Calculated properties

With r²SCAN+rVV10, we obtain for a neutral Br interstitial in Cs3RbBr4 in I4/mmm (32-atom cell, from the pure elements) a formation enthalpy of 0.67 eV.
Calculations on the (100) surface of Zr4RhGe in I422 (6.5 Å film) with DFT-PBEsol yield a D(E) averaged from about 0.2 eV below to about 0.2 eV above EF of 1.058 states/eV per atom.
Calculations on AlB2-type ZrB2 in P6/mmm, hexagonal with HSE03 yield a D(E) averaged from about 0.4 eV below to about 0.4 eV above EF of 0.094 states/eV per atom.
With DFT-PBEsol, we obtain for Zn2Cd4S3Te3 in Cm, monoclinic a formation energy per atom of -0.46 eV per atom.
With HISS, we obtain for the (001) facet of AlP in P4_2/mnm, tetragonal (film thickness 3.9 Å) a conduction band minimum below the vacuum level of 3.28 eV.
With DFT-HSE06, we obtain for Cs3RbAu2P2 in Pm (remark: doubtful) a CBM effective mass of 0.43 m₀.
With DFT-PBEsol, we obtain for a (110) film of AlPt2Mn (with a thickness of about 12 Å) (remark: not the ground state) a work function of 4.75 eV.
Calculations on a silver substitutional on indium in InCu4Au in F-43m, cubic (1/4 substitution) with mTASK yield a D(E) averaged from about 0.4 eV below to about 0.4 eV above EF of 0.290 states/eV per atom.
Calculations on the (0001) facet of BiYO3 in R-3, rhombohedral (film thickness 9.8 Å) with DFT-PBEsol yield a conduction band minimum below the vacuum level of 3.63 eV.
Calculations on the (11-20) surface of Ga4AlP3As2 in R3m (7.8 Å film) with DFT-r2SCAN yield a surface formation energy of 0.83 J m-2.
With OFR2, we obtain for an aluminum substitutional on zinc in Ni2ZnSe4 in I4_1/amd, tetragonal (1/4 substitution) a D(E) averaged from about 0.4 eV below to about 0.4 eV above EF of 0.642 states/eV per atom.
Calculations on the (110) facet of Pd2TiSc in P4/mmm, tetragonal (film thickness 8.9 Å) with DFT (LDA) (remark: doubtful: it includes the strain energy of another functional's geometry) yield a surface formation energy of 1.55 J m-2.
Calculations on the (110) facet of Ir4RuY5 in P4/mmm, tetragonal (film thickness 4.8 Å) with PET-MAD-S 1.6 (machine-learned potential) yield a surface formation energy of 1.51 J m-2.
With HISS, we obtain for a sheet of PbGe2Br6 in C2/m, monoclinic (2L) an ionization potential (IP) of 7.49 eV.
With DFT-PBEsol, we obtain for the (010) facet of Ba2SbSnP in P2_1/m, monoclinic (film thickness 6.9 Å) a surface formation energy of 0.46 J m-2.
With DFT-PBEsol, we obtain for HgAg2SeI2 in Cmc2_1, orthorhombic a direction-averaged hole mass mh (harmonic mean) of 1.812 m₀, a shear modulus (VRH average) of 6.87 GPa, an isotropic Young's modulus in the Voigt–Reuss–Hill (VRH) scheme of 19.00 GPa, a maximum zone-centre vibrational frequency of the computational cell of 226.6 cm-1, a VRH Poisson's ratio of 0.384 and a longitudinal wave velocity of the polycrystalline aggregate of 2.352 km/s.